crystal & space group & case & method & remark & result \\
\hline
Y$_{8}$Si$_{3}$Ge$_{5}$O$_{28}$ & P1, #1 & - & GGA-PBEsol & - & formation energy from the elements -2.91 eV per atom \\
ZrTi3Ge2 & Fmm2 & - & r²SCAN & - & density of states within about 0.4 eV of the Fermi energy 0.616 states/eV per atom; formation energy referenced to the I4/mcm phases of Zr$_{2}$Ge and Ti$_{2}$Ge 33.13 meV/atom \\
Cu$_{2}$AuSiS$_{4}$(1 0 0) surface & I$\bar{4}$2m, #121 & 10.7 Å thick film & r²SCAN & - & nearest-neighbor distance averaged over all atoms 2.180 angstrom; geometric slab thickness excluding atomic radii 10.85 angstrom; closest atom–atom distance 2.074 angstrom \\
In$_{9}$Ag$_{3}$Ni$_{2}$Pd & P3m1, #156 & point defect Mg$_{\mathrm{Ag}}$ (site 3 of 3), site fraction 1/9 & GGA-PBEsol & - & density of states within about 0.4 eV of the Fermi energy 0.320 states/eV per atom \\
PtCuCaGe$_{2}$ & I$\bar{4}$m2, #119 & point defect Hf$_{\mathrm{Ca}}$, site fraction 1/5 & HSE & - & density of states within about 0.4 eV of the Fermi energy 0.343 states/eV per atom \\
Al$_{2}$GaIn$_{5}$As$_{8}$ & Pm, #6 & point defect V$_{\mathrm{In}}$ (q = 0) (site 3 of 5), 32-atom supercell, referenced to the pure elements & DFT-LDA & doubtful: it includes the strain energy of another functional's geometry & energy of formation 3.62 eV \\
ZnSc$_{2}$Mg & P4/mmm, #123 & - & PET-OMAD-S (machine-learned potential) & - & c$_{44}$ 56.59 GPa; Poisson's ratio from the Hill-averaged bulk and shear moduli 0.268; aggregate compressional wave velocity V$_{P}$ 5.153 km s⁻¹; v$_{t}$ (polycrystal) 2.902 km s⁻¹; Debye temperature Θ$_{D}$ from the average sound velocity 352.2 K \\
Sb3Se4 & - & neutral Se vacancy (6-fold site) in a sheet, 28-atom cell, Sb-rich & HSE & doubtful: it includes the strain energy of another functional's geometry & energy of formation -1.42 eV \\
1T-PdTe$_{2}$ & - & point defect Re$_{\mathrm{Pd}}$, site fraction 1/9 & r²SCAN & - & density of states within about 0.4 eV of the Fermi energy 0.477 states/eV per atom \\
Au$_{2}$VTi$_{5}$ & P$\bar{4}$m2, #115 & point defect v$_{\mathrm{Au}}$ (q = 0), 32-atom simulation cell & r²SCAN & - & density of states within about 0.4 eV of the Fermi energy 0.922 states/eV per atom; spin polarisation of the electronic states near the Fermi level -7.15 %; net spin magnetic moment per cell 2.708 μB; highest spin magnetic moment among all atomic sites 1.650 μB \\
IrSc$_{6}$Te$_{2}$ & P31m, #157 & point defect Cl$_{\mathrm{Te}}$, site fraction 1/12 & r²SCAN & - & energy of substitution 0.60 eV \\
AgLa$_{2}$Si & P2$_{1}$/m, #11 & point defect La$_{\mathrm{Ag}}$ (q = 0), 32-atom simulation cell & GGA-PBEsol & - & density of states within about 0.4 eV of the Fermi energy 0.993 states/eV per atom \\
GaInTe$_{2}$ & P3m1, #156 & freestanding sheet, 1L & HLE17 & doubtful & electron affinity 5.00 eV \\
VBaS$_{3}$ & C222$_{1}$, #20 & - & HSE & - & magnetic moment 0.20 μB per atom \\
Mn$_{2}$Cl$_{2}$BrI & Cm, #8 & point defect V$_{\mathrm{Cl}}$ (q = 0) (site 2 of 2), 24-atom simulation cell & mBEEF & - & net spin magnetic moment per cell 1 μB; highest spin magnetic moment among all atomic sites 4.566 μB \\
Zn$_{3}$CaF$_{8}$ & Cm, #8 & point defect V$_{\mathrm{Zn}}$ (q = 0) (site 1 of 3), 36-atom simulation cell & DFT-LDA & doubtful & net spin magnetic moment per cell 0.000 μB \\